First-principles data

r²SCAN-D4//ωB97X-D3(BJ) predicts that the gas-phase dissociative ionization e⁻ + AlH(nBu) → AlH + nBu⁺ (rearranged) + 2 e⁻ (remark: not checked against measurements) has a 0 K thermochemical threshold energy of 9.01 eV.
B2GP-PLYP-D3(BJ)//ωB97X-D3(BJ) predicts that the gas-phase dissociative ionization e⁻ + RhMe → Rh + CH3⁺ + 2 e⁻ (remark: not checked against measurements; a ground state's spin is unsure; an atom's spin-orbit lowering may be too small) has a 0 K thermochemical threshold energy of 12.10 eV.
B2GP-PLYP-D3(BJ)//ωB97X-D3(BJ) gives the gas-phase ion-pair formation e⁻ + SiMe3(CH2tBu) → SiMe3⁻ + CH2tBu⁺ (rearranged) + e⁻ (remark: not checked against measurements) a 0 K thermochemical threshold energy of 9.37 eV.
PBE0-D3(BJ)//ωB97X-D3(BJ) gives RuCl⁻ formation by electron attachment to gas-phase RuFCl with loss of a neutral fluorine atom (remark: not checked against measurements) a 0 K thermochemical threshold energy of 3.48 eV.